| formula | space group | case | theory | remark | result |
|---|---|---|---|---|---|
| TiN(111), with a full layer of NH in the places of the next N | - | reaction N-H* + MoO2Cl2 → N-MoO2Cl* + HCl (first ligand exchange), 0.93 nm² surface cell | r2SCAN+rVV10 | other bonds change too | difference in zero-point energy between the transition state and the separated reactants -0.01 eV |
| a-HfO2 with a surface OH coverage of 6.7 per nm² | - | reaction C4H10N* + H* → BuNH2 at a full inhibitor layer of butylamine (bound by BuNH2 + OH* → C4H10N* + H2O; 4.2 per nm²), 1.19 nm² supercell | transition-state theory on optB88-vdW//r2SCAN+rVV10 | r2SCAN+rVV10 missed its lab check on layers' densities and losses; one patch of a glass that a learned potential made | forward activation energy from the Arrhenius equation at 250 °C 0.61 eV; common logarithm of the forward-reaction rate coefficient in s⁻¹ at 250 °C 6.7; log10 of the back-reaction rate constant in s⁻¹ at 250 °C 8.5; Arrhenius activation energy for product desorption into the gas phase at 250 °C 0.92 eV; 250 °C desorption rate constant of the gaseous product, as log10(k/s⁻¹) 9.1 |
| bare copper(111) | - | RuO4 adsorbed on a full inhibitor layer of CF3COOH (bound by CF3COOH → C2O2F3* + ½ H2; 6.1 per nm²), 1.48 nm² supercell | r2SCAN+rVV10 | it binds more strongly between the inhibitors | shortest distance from the molecule's Ru to an inhibitor's F 3.17 Å; elevation of the precursor's Ru above the highest non-hydrogen atom of the undisturbed layer 2.9 Å; net charge of the adsorbed molecule by Bader charge analysis 0.00 e |
| the reaction dmbd* → CH3C(CH)C(CH2)CH3* + H* on Ru(0001) | - | dmbd: 2,3-dimethylbutadiene | harmonic transition-state theory on r2SCAN+rVV10//rev-vdW-DF2 | the same calculation in rev-vdW-DF2 missed its lab check on barriers | log10 k_fwd (s⁻¹) at 200 °C 11.8; log10 k_fwd (s⁻¹) at 300 °C 12.1; log10 k_fwd (s⁻¹) at 400 °C 12.3; log10 of the reverse reaction rate per site in s⁻¹ at unit coverages and 300 °C 7.0; log10 of the reactive uptake coefficient per gas-surface collision at T = 300 °C 0.0 |
| GaAs(110) surface carrying 17.7 adsorbed chlorine atoms per nm², with no adsorbates beforehand | - | removal of one surface atom as AsCl3(g), 1.35 nm² surface cell | HSE06//r2SCAN+rVV10 | not checked against measurements; a rebuilt layer, which a real surface needn't reach; an upper bound | removal energy at the easiest site found, with any ligands taken from the surface -0.38 eV |
| monoclinic (P21/c) HfO2 with Fe on 6.25% of the cation sites and compensating vacancies on 1.56% of the O sites | - | stress-free, one quasi-random Hf30Fe2O63 cell | r²SCAN | not checked against measurements | direction-averaged optical permittivity 4.63 |
| Mo–Hg pair (neutral atoms, isolated) | - | zero of energy at infinitely separated atoms, lowest electronic state obtained | scalar-relativistic ωB97M-V | not checked against measurements | E_int at R = 0.9 Å 439.6 eV; E_int at R = 1 Å 273.2 eV; E_int at R = 1.1 Å 174.2 eV; E_int at R = 1.2 Å 113.7 eV; E_int at R = 1.3 Å 75.75 eV; E_int at R = 1.4 Å 51.53 eV |
| C | Fd-3m | F on C's site, charge +2, 1 unpaired electron | r²SCAN | - | dNN(F–C) 1.50 Å; k_stretch(F–C) for the nearest C 0.0 eV/Å²; distance between F and its 2nd closest neighboring C atom 1.91 Å; F–C stretching force constant for the 2nd nearest C atom -0.8 eV/Å²; F–C distance (3rd to 4th nearest C atoms) 1.95 Å; F–C stretching force constant for the 3rd to 4th nearest C atoms 1.0 eV/Å² |
| gas-phase dissociation BH(OiPr)⁻ → BH + OiPr⁻ | - | - | ωB97M-V//ωB97X-D3(BJ) | not checked against measurements | D(0 K) 3.53 eV |
| SiH2F2 adsorbed on Si-terminated Mo3Si(110) | - | - | RPBE//rev-vdW-DF2 | the same calculation in rev-vdW-DF2 missed its lab check | adsorbate binding energy (negative = attractive) -0.87 eV; energy of formation from HF(g), SiH4(g) and H2(g) -3.09 eV |
| non-crystalline In-Zn oxide of metal composition In:Zn = 1:3 | - | H on metal at an O vacancy holding two H (charge +2) | r²SCAN | such values missed their lab check, which had only other elements; a learned potential made the glass | average absolute value of C_Q(²H) across 4 sites 0.045 MHz; magnitude of the ²H NQCC C_Q, lowest of 4 sites 0.038 MHz; magnitude of the ²H NQCC C_Q, highest of 4 sites 0.052 MHz; standard deviation (1σ) of the magnitude of the ²H quadrupolar coupling constant C_Q over 4 sites 0.006 MHz |
| aluminum-substituted HfO2 in the ferroelectric o-phase (Pca21) with a cation doping level of 6.25%, a compensating vacancy concentration of 1.56% of O sites and sequential dopant filling of adjacent (001) cation layers | - | Hf30Al2O63 cell at zero stress, most favorable ferroelectric switching path found without constraints in 32 formula units | HSE06 on r2SCAN+rVV10 geometries | - | theoretical Eg (at the transition state) 5.90 eV |